(101) surface of α-cristobalite SiO2 with a single-silanol density of 4.9 nm⁻², etch step (*O)3Si(CH3) + H2O(g) → (*O)3Si(OH) + CH4(g) (H2O replacing CH3), cell area 1.63 nm²; r2SCAN+rVV10 (remark: charges from the smooth valence density); Bader charge of the reacting Si atom at the transition state: 3.19 e; Bader charge of the reacting C atom at the transition state: -0.61 e; Bader charge of the reacting O atom at the transition state: -1.44 e; Bader charge of the reacting H atom at the transition state: 0.54 e